Computed values

r2SCAN+rVV10 run on fluorite-type NiSi₂ finished: modulus of rigidity = 58 GPa, E = 156 GPa
r2SCAN+rVV10 run on KCrO2 (R-3m) finished: modulus of rigidity = 82 GPa, E = 205 GPa
DFT (PBE) run on Mn₃P₃N₈ (R-3m) finished: modulus of rigidity = 205 GPa, E = 496 GPa
r2SCAN meta-GGA run on Ti₅W₃B₄N₄ (Pmm2) finished: modulus of rigidity = 201 GPa, E = 495 GPa
DFT (PBE) run on L21 Fe₂VSi, nonmagnetic calculation finished: modulus of rigidity = 67 GPa, E = 184 GPa
r2SCAN meta-GGA run on Na₃Fe₂N₄ (P-1) finished: modulus of rigidity = 29 GPa, E = 74 GPa
DFT (PBE) run on ReIr3 (P63/mmc) finished: modulus of rigidity = 161.7 GPa, E = 422 GPa
DFT (PBE) run on GdMgAu₂ (P6₃/mmc) finished: modulus of rigidity = 29.8 GPa, E = 79 GPa